HISS run on orthorhombic Sn₂IrEu in Cmcm, #63, (001) facet, t_film = 15.0 Å finished: electron work function = 4.11 eV
DFT-PBEsol run on tetragonal Pt₂Fe₉Mn in P4/mmm, #123, cobalt incorporated on the iron sublattice (site 3 of 4), sublattice concentration 1/36 (remark: doubtful) finished: a-axis lattice constant = 3.581 Å, length of lattice vector c = 10.82 Å, avg. dopant–NN distance (12 neighbors) = 2.474 Å, relative change in mean atomic volume = 0.211 %
DFT-r2SCAN run on orthorhombic PdSr₂Ba in Cmcm, #63, (001) facet, t_film = 5.2 Å finished: specific surface energy = 0.39 J/m^2
SOGGA11 run on chalcopyrite CuBS₂, germanium incorporated on the copper sublattice, sublattice concentration 1/8 (remark: doubtful) finished: net spin magnetic moment per cell = 0.000 μB, largest atomic spin magnetic moment = 0.000 μB
OFR2 run on RuPdSi4 in R-3m finished: DOS within ~0.4 eV of EF = 0.371 states/eV per atom
DFT-r2SCAN run on triclinic VAg₂AsO₆ in P1̄, #2, hafnium incorporated on the vanadium sublattice, sublattice concentration 1/4 finished: calculated maximum bandgap in the neighbourhood of the Fermi energy = 1.211 eV, calculated energy separation between the highest filled and lowest empty states = 0.168 eV
DFT-r2SCAN run on orthorhombic Mn₃P in Cmcm, #63, (001) facet, t_film = 5.2 Å (remark: not the ground state) finished: specific surface energy = 1.21 J/m^2
DFT-HSE06 run on tetragonal Sn₃ZnRh₄Sr₂ in P4̄m2, #115, neutral tin monovacancy (4-fold site), pure-element reservoirs, 30-atom supercell (remark: doubtful: it includes the strain energy of another functional's geometry) finished: formation energy E_f = 2.76 eV
rev-vdW-DF2 run on rhombohedral In₃Te₄ in R3̄m, #166, zirconium incorporated on the indium sublattice (site 2 of 2), sublattice concentration 1/12 finished: DOS within ~0.4 eV of EF = 0.296 states/eV per atom
DFT-r2SCAN run on orthorhombic WCa₂SrN₄ in Pmn2₁, #31 finished: calculated maximum bandgap in the neighbourhood of the Fermi energy = 3.093 eV, calculated energy separation between the highest filled and lowest empty states = 3.093 eV
vdW-DF run on tetragonal Al₄CuAg₃La₂ in P4̄m2, #115, neutral copper-on-silver antisite defect (4-fold site), pure-element reservoirs, 40-atom supercell (remark: doubtful: it includes the strain energy of another functional's geometry) finished: formation energy E_f = -0.34 eV
SOGGA run on rhombohedral ScCaSe₂ in R3̄m, #166, (101̄0) facet, t_film = 5.7 Å (remark: doubtful: it includes the strain energy of another functional's geometry) finished: specific surface energy = 1.12 J/m^2
DFT-r2SCAN run on tetragonal Ni₄YbP₂ in P4₂/mnm, #136, neutral nickel monovacancy, supercell size: 28 atoms (remark: doubtful) finished: DOS within ~0.4 eV of EF = 1.751 states/eV per atom
r2SCAN+rVV10 run on Pt2NiCuAl6 in Cm, (010) surface, 4.1 Å film (remark: doubtful) finished: DOS within ~0.2 eV of EF = 0.446 states/eV per atom
BEEF-vdW run on tetragonal ZnYSbO in P4/nmm, #129, (100) facet, t_film = 4.0 Å finished: ionization energy = 3.72 eV
sX-LDA run on monoclinic Tl₂CaBr₄ in C2/m, #12, (001) facet, t_film = 15.8 Å finished: calculated Eg = 3.99 eV